When the band of the O-C stretch of CH3 bonded to O (the 2nd highest in wavenumber of 3 such; one mode per cell) at the reacting site after the step O-H* + Hf(OMe)4 → O-Hf(OMe)3* + MeOH on SiO2(101) (α-cristobalite, 4.9 single silanols/nm²) (simulation cell of 1.6 nm²) is calculated with r2SCAN+rVV10 (remark: the product may have lower forms), the contrib. of named motion to band is 76 %.